Computed values

Task: estimate the HSE result for iron on the tantalum site in TaSi2 (P3212, #153) (substituted fraction x = 1/9).
Answer: mean density of states in a window of roughly ±0.4 eV centred on EF 0.216 states/eV per atom